| formula | symmetry | theory | result |
|---|---|---|---|
| Zn2Ir3Fe | Cmmm | DFT-r2SCAN | ⟨q_Bader⟩(Fe) 0.90 e; ⟨q_Bader⟩(Ir) -0.70 e; ⟨q_Bader⟩(Zn) 0.60 e |
| VSnCuS4 | Imma | DFT-r2SCAN | ⟨q_Bader⟩(Cu) 0.61 e; ⟨q_Bader⟩(Sn) 1.65 e; ⟨q_Bader⟩(V) 1.54 e; ⟨q_Bader⟩(S) -0.95 e |
| TiCr2Co9 | R3m | DFT-r2SCAN | ⟨q_Bader⟩(Ti) 1.38 e; ⟨q_Bader⟩(Cr) 0.76 e; ⟨q_Bader⟩(Co) -0.32 e |
| Sn3RhSr3 | C2/m | DFT-r2SCAN | ⟨q_Bader⟩(Sr) 1.34 e; ⟨q_Bader⟩(Rh) -1.18 e; ⟨q_Bader⟩(Sn) -0.95 e |
| POF | Pna21 | r2SCAN+rVV10 | ⟨q_Bader⟩(P) 2.38 e; ⟨q_Bader⟩(O) -1.55 e; ⟨q_Bader⟩(F) -0.83 e |
| Ga4PdNiSc2 | Amm2 | DFT-r2SCAN | ⟨q_Bader⟩(Sc) 1.57 e; ⟨q_Bader⟩(Ni) -0.86 e; ⟨q_Bader⟩(Pd) -1.29 e; ⟨q_Bader⟩(Ga) -0.25 e |
| RhYGe3 | P2/m | DFT-r2SCAN | ⟨q_Bader⟩(Y) 1.74 e; ⟨q_Bader⟩(Rh) -1.08 e; ⟨q_Bader⟩(Ge) -0.22 e |
| AlFeMn2 | Pmm2 | DFT-r2SCAN | ⟨q_Bader⟩(Mn) -0.03 e; ⟨q_Bader⟩(Fe) -0.97 e; ⟨q_Bader⟩(Al) 1.04 e |